{"compound": "rutile HfO2", "method": "LDA", "E − E(P21/c) [meV/atom]": 88.24}
{"compound": "trigonal SnGeS4", "space_group": "P-3m1", "method": "vdW-DF-cx", "hole effective mass (harmonic mean over directions) [m_e]": 0.600}